We ran r2SCAN on Ge on N's site in NbN (space group P-6m2) (rich limits set by the pure elements or spontaneous vacancies, ignoring other compounds) (remark: not checked against measurements) and found that its dissolution energy of Ge from bulk Ge (Nb-rich) is 3.96 eV and its dissolution energy of Ge from bulk Ge (N-rich) is 6.62 eV.

We ran RPBE on r²SCAN geometries on Nb-site La (La_Nb) in niobium disilicide (space group P6_222, #180) (remark: not checked against measurements) and found that its defect formation energy of dissolved La, chemical potentials fixed by bulk La and bulk Nb is 4.00 eV.

When Ti-site In (In_Ti) in Ti2CN (space group I4_1/amd, #141) (ordered phase of the alloy) is calculated with RPBE on r²SCAN geometries (remark: not checked against measurements), the defect formation energy of dissolved In, chemical potentials fixed by bulk In and bulk Ti is 6.10 eV.

When Zr-site Ag (Ag_Zr) in zirconium diboride (space group P6/mmm, #191) (rich limits from the elemental reference phases or the onset of spontaneous vacancy formation, neglecting secondary compound phases) is calculated with PBEsol on r²SCAN geometries (remark: not checked against measurements; may not be converged with the cell's size), the dissolution energy of Ag from bulk Ag (Zr-rich) is 5.94 eV and the dissolution energy of Ag from bulk Ag (B-rich) is 2.70 eV.

We ran optB86b-vdW on r²SCAN geometries on Os on Rh's site in RhSi (space group Pnma) (rich limits set by the pure elements or spontaneous vacancies, ignoring other compounds) (remark: not checked against measurements) and found that its dissolution energy of Os from bulk Os (Rh-rich) is 1.02 eV and its dissolution energy of Os from bulk Os (Si-rich) is -0.54 eV.

When W on Pt's site in PtAl2 (space group Fm-3m) (rich limits set by the pure elements or spontaneous vacancies, ignoring other compounds) is calculated with r2SCAN (remark: not checked against measurements), the dissolution energy of W from bulk W (Pt-rich) is 5.30 eV and the dissolution energy of W from bulk W (Al-rich) is 2.40 eV.

We ran RPBE on r²SCAN geometries on interstitial Nb (Nb_i) in nickel disilicide (space group Fm-3m, #225) (remark: not checked against measurements) and found that its dissolution energy of Nb, referenced to bulk Nb is -0.08 eV.

We ran PBEsol on r²SCAN geometries on Fe on N's site in WN (space group Pm-3m) (rich limits set by the pure elements or spontaneous vacancies, ignoring other compounds) (remark: not checked against measurements) and found that its dissolution energy of Fe from bulk Fe (W-rich) is 1.57 eV and its dissolution energy of Fe from bulk Fe (N-rich) is 2.66 eV.

We ran RPBE on r²SCAN geometries on Sn on Ti's site in TiTaN2 (space group I41/amd) (an ordered alloy) (remark: not checked against measurements) and found that its defect formation energy of dissolved Sn, chemical potentials fixed by bulk Sn and bulk Ti is 6.46 eV.

We ran r2SCAN on Mo on Si's site in TiSi2 (space group Cmcm) (the lowest of the inequivalent sites, rich limits set by the pure elements or spontaneous vacancies, ignoring other compounds) (remark: not checked against measurements) and found that its dissolution energy of Mo from bulk Mo (Ti-rich) is 0.59 eV and its dissolution energy of Mo from bulk Mo (Si-rich) is 1.30 eV.

When vanadium-site Pd (Pd_V) in vanadium nitride (space group P-6m2, #187) is calculated with optB86b-vdW on r²SCAN geometries (remark: not checked against measurements), the defect formation energy of dissolved Pd, chemical potentials fixed by bulk Pd and bulk V is 5.41 eV.

When an extra Ge atom in amorphous TiB2 (relaxed from the largest voids, mean over sites) is calculated with PBEsol on r²SCAN geometries (remark: not checked against measurements; a learned potential made the glass; the glass settled further at some sites; an estimate, as the glass settled further at some sites), the dissolution energy relative to bulk Ge is 0.78 eV.

We ran r²SCAN+rVV10 on one Kr atom in amorphous Sc2O3 (at one cell's lowest site, centred 0.6 Å from the nearest atom of the undisturbed glass, closest contact Kr to Sc 2.86 Å) (remark: not checked against measurements; a learned potential made the glass; bonds of the glass change) and found that its insertion energy (from the gas phase, negative when bound) is 1.22 eV and its zero-point energy correction to the solution energy is 0.02 eV.

When interstitial Mg in Ta4N3 (space group I4/mmm) (vacancy-ordered rock-salt structure) is calculated with RPBE on r²SCAN geometries (remark: not checked against measurements), the dissolution energy of Mg, referenced to bulk Mg is 7.69 eV.

When Ta-site Na (Na_Ta) in tantalum nitride (space group P-62m, #189) (most favorable crystallographically distinct site, rich conditions limited only by the pure elements or spontaneous vacancies, no other intermetallics or compounds included) is calculated with optB86b-vdW on r²SCAN geometries (remark: not checked against measurements; may not be converged with the cell's size), the dissolution energy of Na from bulk Na (Ta-rich) is 2.01 eV and the dissolution energy of Na from bulk Na (N-rich) is -0.67 eV.

We ran r2SCAN on an extra W atom in amorphous LaAlO3 (charge 0, mean over cells' lowest sites) (remark: not checked against measurements; a learned potential made the glass) and found that its dissolution energy relative to bulk W is 5.07 eV and its solution energy with a gas-phase W atom as reference is -2.85 eV.